DFT results

Task: estimate the hybrid DFT (HSE06) result for monoclinic RuAsTe [P2_1, monoclinic].
Answer: calculated band-gap energy 1.50 eV

Q: What does hybrid DFT (HSE06) give for FeS6F2 [P-1] (spins ferromagnetic)?
A: The calculated band-gap energy is 2.51 eV.

Q: What does SCAN give for orthorhombic Pb3SiSe [Imma, orthorhombic]?
A: The D(E) averaged from about 0.2 eV below to about 0.2 eV above E_F is 0.340 states/eV per atom.

Task: estimate the r2SCAN+D3(BJ) result for monoclinic W2NbS3Te3 [Cm, monoclinic] (-1.2% equibiaxial strain in (100)).
Answer: longest S bond length in the first coordination shell 2.437 angstrom and ε_⊥ (normal to the (100) plane) 1.062 %

Q: What does hybrid DFT (HSE06) give for tetragonal NbTiHfGe [P4mm, tetragonal]?
A: The wavenumber of the lowest-lying optical phonon at the Brillouin zone centre (negative if imaginary) is 132.7 cm-1.

Task: estimate the DD-RSH-CAM result for monoclinic GaInRb2As2O [Cm, monoclinic] (pressurized to 4 GPa).
Answer: calculated lowest direct band-gap energy E_dir 2.239 eV

Q: What does rev-vdW-DF2 give for ThOI2 [R3m]?
A: The compression modulus is 40 GPa.

Task: estimate the DFT (PBEsol) result for trigonal Sr6SbP5 [P31m, trigonal] (remark: doubtful: the gap is so narrow that the bands may be inverted).
Answer: electron effective mass m* 0.27 m_e

Q: What does hybrid DFT (HSE06) give for trigonal PtNiBa2O6 [P3m1, trigonal] (remark: doubtful: it includes the strain energy of another functional's geometry)?
A: The formation energy per atom is -1.68 eV/atom.

Q: What does SevenNet-0 (machine-learned potential) give for Cu2Mo2O7 [P-1]?
A: The V/N is 12.9 Å³/atom.

Q: What does DFT (r2SCAN) give for tetragonal Al3Cu8CoTi4 [P4/mmm, tetragonal] (pressurized to 12 GPa)?
A: The volumetric strain is -7.006 %.

Q: What does DFT (PBEsol) give for 2H β-CuCNS ([1-100] axis strained uniaxially by -2.4%)?
A: The wavenumber of the lowest-lying optical phonon at the Brillouin zone centre (negative if imaginary) is 18.02 cm-1, the average high-frequency dielectric constant is 5.027 and the n_avg (long-wavelength limit, mean over directions) is 2.242.